Computed values

formula; system; method; remark; result
amorphous In-Ga-O with In:Ga = 2:1; "In atom (bonded to 5 O; 3.63 Å from the defect) at interstitial H (charge -1; as H on metal; nearest metals In at 1.8 Å, In at 2.0 Å, Ga at 2.7 Å, In at 3.5 Å and In at 3.6 Å)"; r2SCAN meta-GGA; "such values missed their lab check, which had only other elements; a learned potential made the glass; usually not the lowest form at this charge; includes a lasting rearrangement of the glass; the sign means little, as η is near 1"; "C_Q(¹¹⁵In) 267 MHz; electric-field-gradient (EFG) asymmetry η 0.96"
Sb-for-Bi substitution in a freestanding monolayer of BiOCl; -; HSE06 hybrid DFT; such sites, shapes and spins missed their lab check; "total magnetic moment (spin only) in charge state 0 0.0 μB; d_min(Sb–O) in charge state 0 2.14 Å; Bader net charge on antimony in charge state 0 2.00 e; total magnetic moment (spin only) in charge state -2 0.0 μB; d_min(Sb–O) in charge state -2 2.05 Å; Bader net charge on antimony in charge state -2 1.99 e"
Si2N2O; Si recoil, sinoite structure, axes c < b < a, bonded to 3 N and 1 O, 200-atom cell at 0 K, kicked about 3° off [-100], 15° from pointing at a bonded neighbour, on a line that passes 0.2 Å from the Si atom 3.1 Å ahead; r2SCAN molecular dynamics; "this method missed its lab check in oxides; from the kinematics of one head-on collision with a free atom"; "minimum xenon ion kinetic energy to reach the recoil threshold for any stable defect 44.8 eV; electron beam energy threshold for any lasting displacement damage 264 keV"
initially bare GaAs(110), after adsorbing 8.9 F per nm²; 1.35 nm² cell; HSE06//r2SCAN+rVV10; "a rebuilt layer, which a real surface needn't reach; r2SCAN+rVV10 missed its lab check on level shifts"; shift of the vacuum level from the unmodified surface, relative to the potential deep in the slab 1.37 eV